{"formula": "substitutional Ti on an In site near the amorphous HfO2/amorphous In2O3 interface", "case": "3.0 Å into the a-In2O3 from interface 1", "xc": "HSE06", "remark": "one site in one model; the glass itself may hold the carrier; this method missed its lab check", "Fermi level above the amorphous In2O3 VBM at which charge states +3 and +1 have equal formation energy [eV]": 1.43}